DFT results

## SrZrPd₂Sb₂ (strontium zirconium palladium antimonide) (space group R3m)
SCAN results
remark: doubtful: it includes the strain energy of another functional's geometry
formation enthalpy: -1.00 eV per atom

## Pt₂Co₂Cu₁₁Ni intermetallic (space group I4/mmm)
DFT-PBE results
formation enthalpy: 0.02 eV per atom

## GaAl2N3 (space group Cm)
DFT-PBEsol results
formation enthalpy: -1.22 eV per atom

## ordered Sn₀.₂₅Ge₀.₇₅Te (space group R3m)
DFT-PBE results
remark: doubtful: it includes the strain energy of another functional's geometry
formation enthalpy: -0.11 eV per atom

## BPS₄ (space group I-4)
DFT-PBEsol results
formation enthalpy: -0.33 eV per atom

## B₂NP (space group P3m1)
DFT-r2SCAN results
remark: doubtful: it includes the strain energy of another functional's geometry
formation enthalpy: -0.32 eV per atom

## Ga2SeS (space group R3m), sheet, 1 layer
PBE+D3(BJ) results
formation enthalpy: -0.59 eV per atom

## MgSnO₂ (magnesium tin oxide) (space group P2₁/m)
PW91 results
remark: doubtful: it includes the strain energy of another functional's geometry
formation enthalpy: -1.85 eV per atom

## B2 MgAu
DFT (LDA) results
remark: doubtful: it includes the strain energy of another functional's geometry
formation enthalpy: -0.63 eV per atom

## Ti₂GeO₆ (space group C2)
DFT-PBEsol results
formation enthalpy: -2.53 eV per atom

## Zr2Sc4VTe2 (space group Amm2)
DFT (LDA) results
formation enthalpy: -0.59 eV per atom

## galena (PbS) (space group Fm-3m)
PET-MAD-S 1.6 (machine-learned potential) results
formation enthalpy: -0.71 eV per atom
measured: formation enthalpy = -100 kJ/mol (298 K)

## ordered Cd₀.₂₅Mg₀.₇₅S₀.₇₅Se₀.₂₅ (space group R3m)
PET-OMAD-S (machine-learned potential) results
formation enthalpy: -1.17 eV per atom

## ordered Sn₀.₁₈₇₅Si₀.₁₈₇₅Ge₀.₆₂₅ (space group Imm2)
PET-OMat-S (machine-learned potential) results
formation enthalpy: 0.05 eV per atom

## HgS (space group P63mc)
DFT-PBEsol results
remark: doubtful
formation enthalpy: -0.17 eV per atom
measured: HgS (phase not stated): formation enthalpy = -58.16 kJ/mol (298 K)

## La₄N₂S₃ (space group Pnnm)
PET-OMat-S (machine-learned potential) results
formation enthalpy: -1.98 eV per atom